At the r²SCAN level, an O atom (bonded to 3 In at 2.05 to 2.19 Å) in non-crystalline InGaZnO4 (defect-free, quenched sample 4) (remark: such values missed their lab check; a learned potential made the glass) shows a ¹⁷O C_Q of 5.06 MHz and an asymmetry ηQ of the quadrupole coupling tensor of 0.69.